{"compound": "transition state of the gas-phase ligand exchange Co(acac)2 + AlH(CH3)2 → CoH(acac) + Al(acac)(CH3)2", "system": "quartet path, step 2 of 2; acac: acetylacetonate", "method": "ωB97X-D3(BJ)", "separation of the aluminum and oxygen atoms between which the reaction forms a bond [Å]": 1.86, "Al-O Mayer bond order (bond formed by the reaction)": 0.75}
{"compound": "amorphous phase of In-Ga-Zn-O with 1:3:6 cation stoichiometry", "system": "O atom (bonded to 2 Ga and 1 Zn; 2.77 Å from the defect) at an O vacancy holding one H (charge +1; as H on metal; the missing O was bonded to 2 Ga and 2 Zn; nearest metals Zn at 1.8 Å, Ga at 1.9 Å, Ga at 2.4 Å, Zn at 2.4 Å and Ga at 3.5 Å)", "method": "LAK on r²SCAN geometries", "remark": "such values missed their lab check; a learned potential made the glass", "electric quadrupole coupling constant C_Q of the O-17 nucleus [MHz]": 3.50}
{"compound": "θ-Al2O3", "space_group": "C2/m", "system": "Si(Al)-H(i) pair, charge +1, spin 1/2, on the Al site with 4 O at a mean 1.77 Å, about C1 symmetry, nucleus: O with 1 Si at 1.70 Å and 3 Al at 2.01 to 2.13 Å, 2.15 Å from the atom with the most spin", "method": "r²SCAN on HSE06 geometries", "remark": "this charge is never the stable one; in a test radical the isotropic part was over 25% off the all-electron value", "isotropic hyperfine parameter a for ¹⁷O [MHz]": -40.4, "¹⁷O dipolar hyperfine coupling T (A∥ = a_iso + 2T) [MHz]": -8.32}
{"compound": "electron-attachment-induced fragmentation of vapor-phase GeCl3(NSi2H6) into GeCl2(NSi2H6)⁻ and neutral Cl", "method": "CCSD(T)//ωB97X-D3(BJ)", "remark": "not checked against measurements", "thermochemical threshold at 0 K [eV]": 0.36}
{"compound": "extra Co atom in ordinary-density amorphous SiO2 built by bond switching", "system": "in charge state 0, mean value across supercells", "method": "r²SCAN", "remark": "the glass is a bond-switching model; an electronic state is unsure", "Bader charge of Co at the transition state of migration [e]": 0.30, "saddle-point net spin moment for migration [μ_B]": 3, "d_NN(Co) at the migration transition state [Å]": 2.16, "strain energy of the amorphous host at the migration saddle point [eV]": 0.52}
{"compound": "β-Si3N4(0001) with 6.0 NH2/nm² and 6.0 NH/nm²", "system": "band of the twist of NH2 bonded to Hf and Si (mixed with the wag of NH2 bonded to Hf and Si; one mode per cell) at the reacting site after the step N-H* + HfI4 → N-HfI3* + HI, lateral cell size 1.5 nm²", "method": "r²SCAN+rVV10", "remark": "the product may have lower forms", "contribution of the assigned motion to the band [%]": 61}
{"compound": "polar Pca2₁ phase of HfO2 with 6.25 cat.% Sr and 6.25 cat.% Mo", "system": "fully relaxed, one Hf28Sr2Mo2O64 special quasirandom structure (SQS), single-domain, x_1 along the long axis and x_3 along P, with P referenced to fluorite", "method": "r²SCAN", "remark": "not checked against measurements", "effective piezoelectric coefficient d33,f of a clamped film along c [pm/V]": -5.36}
{"compound": "α-Ge", "system": "point defect W(Ge), at the measured lattice, charge -1, spin 1/2, about D2d symmetry, nucleus: Ge with 4 Ge at 2.45 Å, 6.17 Å from the atom with the most spin, mean of 4 alike", "method": "r²SCAN on HSE06 geometries", "remark": "the isotropic part lacks core polarization", "⁷³Ge Fermi contact hyperfine interaction [MHz]": -1.48, "b(⁷³Ge) (hyperfine tensor with A∥ = a + 2b) [MHz]": -0.23}
{"compound": "aqueous cleavage of the Si-N bond of the silicon oxynitride cluster model Si(OSiH3)2(NH2)-NHSiH3 by HF with HCl", "system": "with 3 extra water molecules treated explicitly, 1 mol L⁻¹ preassembled etchant, via an associative pathway", "method": "LC-ωPBE-D3(BJ)/SMD//B3LYP-D4", "remark": "this method missed its lab check; the change with temperature is unreliable; probably overstates the barrier, as another protonated group would leave first; another path, with a much lower barrier, may be taken instead; ωB97M-V's Si-N barriers are far below those from measured etch rates", "per-bond log10 TST rate (rate in s⁻¹) for 1 M preassociated etchant at T = 80 °C": 7.3}
{"compound": "As vacancy close to the interface between Al2O3 and the cation-terminated (001) surface of In0.5Ga0.5As", "system": "2.0 Å from interface 1 into the In0.5Ga0.5As, whose upper (001) face is cation-terminated and abuts Al2O3", "method": "HSE", "remark": "one site in one model; shallow levels aren't counted; includes a wider rearrangement of the stack", "sole stable charge state within the In0.5Ga0.5As band gap [e]": 1}
{"compound": "amorphous phase of In-Ga-Zn-O with 2:1:2 cation stoichiometry", "system": "O atom (bonded to 1 In, 1 Ga and 1 Zn; to 1 In and 2 Zn without the defect; 3.28 Å from the defect) at an O vacancy (charge 0; the missing O was bonded to 2 In and 1 Ga; nearest metals In at 1.5 Å, In at 2.0 Å, Ga at 2.1 Å, Ga at 3.2 Å and Zn at 3.4 Å)", "method": "r²SCAN", "remark": "such values missed their lab check; a learned potential made the glass", "electric quadrupole coupling constant C_Q of the O-17 nucleus [MHz]": 3.58, "EFG tensor asymmetry": 0.87}
{"compound": "InAs(001)-β2(2×4), clean", "system": "reaction PH2C(CH3)3(g) → PHC(CH3)3* + H* (dissociative adsorption; PHC(CH3)3 goes to the In atom and H to the As atom) at a threefold atom at the trench's edge and the dimer atom that it bears (bare In and bare As), 2.96 nm² slab cell", "method": "rev-vdW-DF2//r²SCAN+rVV10", "remark": "not checked against measurements", "ΔE_ads before reaction (negative if bound) [eV]": -0.96, "energy change on going from the separated reactants to the product [eV]": -0.47}
{"compound": "amorphous In-Ga-O with In:Ga = 2:1", "system": "H atom (neighbours Ga at 1.80 Å (which has 4 O), In at 1.97 Å (4 O), In at 2.41 Å (5 O); nearest O at 2.43 and 2.58 Å) at an O vacancy holding one H (charge -1; as H on metal; the missing O was bonded to 2 In and 1 Ga; nearest metals Ga at 1.9 Å, In at 2.2 Å, In at 2.3 Å, In at 3.0 Å and In at 3.6 Å)", "method": "r²SCAN", "remark": "such values missed their lab check, which had only other elements; a learned potential made the glass; it may ionize in a larger cell; metals trap two of the electrons, and in HSE06 such forms are almost never as stable as charge +1; includes a lasting rearrangement of the glass", "C_Q(²H) [MHz]": 0.035, "EFG tensor asymmetry": 0.85}
{"compound": "interstitial H at the (-111) twin boundary in monoclinic HfO2", "system": "most stable site, charge +1, one solute atom per 1.32 nm²", "method": "r²SCAN", "remark": "no finite-size charge correction; the two grains differ in potential", "shortest H-O distance from the solute [Å]": 1.00, "Bader charge of solute H [e]": 0.62, "H solute Voronoi volume [Å3]": 7.7}
{"compound": "bare C54-TiSi2(001)", "system": "C atom (bonded to O and Mo, and to Ti of the surface) of intact adsorbed Mo(CO)6, coverage 0.64 per nm²", "method": "r²SCAN ΔSCF on r²SCAN+rVV10 geometries", "remark": "not checked against measurements; the thin slab distorts; the surface is metastable, as it has a lower form; at best metastable, as a reacted form is lower", "C 1s core-level shift (work function of the adsorbate-free surface added) with respect to C bound to O and Mo in gaseous molybdenum hexacarbonyl [eV]": -4.08, "initial-state part of the C 1s shift (relative to C bonded to O and Mo in gaseous hexacarbonylmolybdenum, after adding the adsorbate-free surface's work function) [eV]": -0.89, "final-state (screening) part of the C 1s shift (relative to C bonded to O and Mo in gaseous hexacarbonylmolybdenum, after adding the adsorbate-free surface's work function) [eV]": -3.19}
{"compound": "C", "space_group": "Fd-3m", "system": "B(C)-C(i) pair, most stable geometry for each charge state", "method": "r²SCAN", "relaxation volume ΔV_rel of the 0 charge state [Å3]": 11.7, "lower bound over defect orientations of the formation energy change per unit tensile biaxial strain in the (001) plane, defect charge 0 [meV/%]": -710, "largest (most positive or least negative) strain derivative of the formation energy among defect orientations, (001) biaxial tension, q = 0 [meV/%]": -338, "strain derivative of the defect formation energy for uniaxial stress along [110] (tensile strain positive), charge state 0, minimum over defect orientations [meV/%]": -490, "strain derivative of the defect formation energy for uniaxial stress along [110] (tensile strain positive), charge state 0, maximum over defect orientations [meV/%]": -147}
{"compound": "V_O near the SiO2/GaN interface on the polar faces of GaN", "system": "1.2 Å into the amorphous SiO2 from interface 1, the Ga face, (0001), of GaN against SiO2, total charge +2, reaction: H in the O vacancy + H on a nearby anion → the vacancy + H2", "method": "r²SCAN + harmonic transition-state theory", "remark": "one path at one site in one model; an end point may not be fully relaxed; only H's modes are counted, with one too many at the saddle; no tunnelling; not checked against measurements", "deuterium kinetic isotope effect (k_H/k_D) on the forward rate constant at 125 °C": 1.6, "deuterium kinetic isotope effect (k_H/k_D) on the forward rate constant at 400 °C": 1.2, "reverse H/D kinetic isotope effect at 125 °C": 0.8, "reverse H/D kinetic isotope effect at 400 °C": 1.0}
{"compound": "pristine iridium (111) substrate", "system": "surface Ir atom (bonded to 9 Ir, and to Si of the adsorbate; 0.1 Å above the adsorbate-free surface's top heavy atom; one of 2 alike) beside intact adsorbed SiCl2, adsorption density 0.98 nm⁻²", "method": "r²SCAN+rVV10", "remark": "at best metastable, as a reacted form is lower", "smallest bond length d(Ir–Ir) [Å]": 2.65, "maximum bond distance r_max(Ir–Ir) [Å]": 2.84, "Ir–Si(ads) bond length [Å]": 2.30}
{"compound": "4H-SiC", "space_group": "P63mc", "system": "point defect Ag(Si), 4H polytype, charge -1, spin 1, on the hexagonal site of Si, about C3v symmetry, nucleus: C with 4 Si at 1.87 to 1.89 Å, 2.91 Å from the atom with the most spin, mean of 6 alike", "method": "PBEsol on HSE06 geometries", "carbon-13 contact hyperfine coupling [MHz]": 6.68, "¹³C anisotropic hyperfine parameter b (A∥ = a + 2b) [MHz]": 2.35, "Voronoi spin population of the atom [electrons]": 0.043}
{"compound": "the reaction Al(CH3)Cl2* → AlCl2* + CH3* on Al/Ru-terminated RuAl(110)", "method": "harmonic transition-state theory on r²SCAN+rVV10//rev-vdW-DF2", "remark": "the same calculation in rev-vdW-DF2 missed its lab check on barriers; the slab's lower magnetic state isn't used", "log₁₀ of the forward rate constant k_f (s⁻¹) at 200 °C": 9.4, "log₁₀ of the forward rate constant k_f (s⁻¹) at 300 °C": 9.9, "log₁₀ of the forward rate constant k_f (s⁻¹) at 400 °C": 10.2, "300 °C reverse rate constant per site at unit coverages, log10(k/s⁻¹)": 9.9, "log10 of the reaction probability per gas-surface collision at 300 °C": 0.0}
{"compound": "NiSi", "space_group": "Pnma", "system": "MnP-type phase, cell edges b < a < c, uniaxial strain ⊥ (010), laterally clamped", "method": "r²SCAN", "lowest normal-mode frequency of a small supercell at tensile strain ε = 12% (centre-of-mass translations omitted, negative for an unstable mode) [THz]": 2.42}
{"compound": "NH3-mediated hydrolytic cleavage of the Si–H bond of Si(OH)3-H in water", "system": "associative alternative to the lowest reaction path identified, at 1 M etchant with 3 more explicit waters", "method": "ωB97M-V/SMD//B3LYP-D4", "remark": "this method missed its lab check", "Gibbs free energy barrier at 25 °C (largest rise from the reactants or any preceding minimum) [kJ mol⁻¹]": 82.8}
{"compound": "wurtzite AlN with Mg on 8.33% of the cation sites and Si on 8.33% of the cation sites", "system": "(0001) film at -1% biaxial strain, one quasi-random Al40Mg4Si4N48 cell, lowest unconstrained path found for polarization reversal in 48 formula units", "method": "r²SCAN+rVV10", "transition-state volume per cation [Å3]": 20.91, "saddle-point c/a ratio": 1.656, "computed band gap E_g (at the transition state) [eV]": 3.93}
{"compound": "pristine molybdenum (110) substrate", "system": "C atom (bonded to 3 C and Ru) of intact adsorbed Ru(EtCp)2, adsorption density 0.89 nm⁻²", "method": "RPBE ΔSCF on r²SCAN+rVV10 geometries", "remark": "not checked against measurements; partly dissociated, with a bond stretched by over 18%", "core-level C 1s binding-energy shift (relative to C bonded to 3 C and Ru in gaseous Ru(EtCp)2, after adding the adsorbate-free surface's work function) [eV]": -0.65}